DFT results

Within PET-OMat-S (machine-learned potential), InNiRuSc [F-43m] is found to have a ΔEf of -0.36 eV atom⁻¹.

Within HSE06, K4STe [R-3m] is found to have a ΔEf of -1.12 eV atom⁻¹.

Within rSCAN, Ga3InAs4 [R3m] (remark: doubtful: it includes the strain energy of another functional's geometry) is found to have a ΔEf of -0.42 eV atom⁻¹.

Within HSE06, Cu2Zn3V [P4/mmm] is found to have a ΔEf of -0.08 eV atom⁻¹.

Zn3MgS2Se2 [R3m] was studied in MS0 (remark: doubtful: the cell isn't fully relaxed), where its ΔEf equals -0.90 eV atom⁻¹.

Within PBEsol, InAgHg2Se4 [I-42m] is found to have a ΔEf of -0.29 eV atom⁻¹.

Within HSE06, Sn2PbSi [R3m] is found to have a ΔEf of 0.23 eV atom⁻¹.

Within PBEsol, GaSr2Si3 [Pmm2] is found to have a ΔEf of -0.45 eV atom⁻¹.

Within r2SCAN, Cd6Si2N [Fm-3m] is found to have a ΔEf of 0.46 eV atom⁻¹.

Measurements on VS (P63/mmc) find a formation enthalpy of -188 kJ/mol (B8, 298 K). Within r2SCAN, NiAs-type VS [P63/mmc] is found to have a ΔEf of -1.03 eV atom⁻¹.

AgBa2O4 [I4/mmm] was studied in PBEsol, where its ΔEf equals -1.68 eV atom⁻¹.

Within HSE06, Sc3RuAg2 [P4/mmm] is found to have a ΔEf of -0.50 eV atom⁻¹.